Computed values

Formula & Space group & Case & Theory & Remark & Result \\
\hline
ErMnO3 & Pnma & (001) surface, 5.2 Å film & HSE06 & - & largest local magnetic moment (spin contribution) 3.675 Bohr magnetons \\
AlNi2Hf2Sb & I-42d & - & r2SCAN & - & heat of formation -0.71 eV/atom \\
SbH4I & P4/nmm & - & HSE06+D3 & - & cell volume per atom 17.7 Å³/atom \\
Fe4TiMg & F-43m & niobium substitutional on titanium (NbTi), 1 out of 4 & r2SCAN+rVV10 & doubtful & density of electronic states g(E) within roughly 0.4 eV on either side of the Fermi level 0.760 states/eV per atom; spin polarization ratio near the Fermi energy -38.17 %; net magnetic moment of the simulation cell (spin only) 28.56 Bohr magnetons; largest local magnetic moment (spin contribution) 2.420 Bohr magnetons \\
TiTaMn & - & (110) film, about 11 Å thick, with Fe for the outermost Mn & r2SCAN & - & work function 4.30 eV \\
MnIn4CuSe8 & R3m & neutral indium-site vacancy (VIn) (6-fold site), vs. pure elements, 28 atoms/cell & r2SCAN & - & formation enthalpy 3.70 eV \\
CrMn2Ga & Fm-3m & neutral Mn vacancy, 32-atom cell & PBEsol & doubtful & density of electronic states g(E) within roughly 0.4 eV on either side of the Fermi level 0.880 states/eV per atom; spin polarization ratio near the Fermi energy -57.95 % \\
ordered Hf0.75Zr0.25O2 & I-42m & bismuth substitutional on zirconium (BiZr), 1 out of 5 & r2SCAN & - & cell length a 5.084 Å; unit-cell edge length c 10.47 Å; average bond length at the dopant site (4 nearest neighbors) 2.180 Å; volume change per atom 1.169 % \\
Al7CuY2 & P4mm & neutral aluminum-on-yttrium antisite (AlY) (next to 16 Al), vs. pure elements, 30 atoms/cell & LDA & doubtful: it includes the strain energy of another functional's geometry & formation enthalpy 2.90 eV \\
RuI3 & P63/mcm & - & r2SCAN+D3(BJ) & doubtful: the cell's symmetry or starting geometry may have kept it from a lower structure & density of electronic states g(E) within roughly 0.4 eV on either side of the Fermi level 0.881 states/eV per atom \\
Li2NiCu9 & P-3m1 & - & WC & - & heat of formation -0.01 eV/atom \\
Mg2GeO4 & Fd-3m & Si substituting for Ge, 1 in 8 & r2SCAN & - & cell length a 8.225 Å; average bond length at the dopant site (4 nearest neighbors) 1.670 Å; volume change per atom -0.830 % \\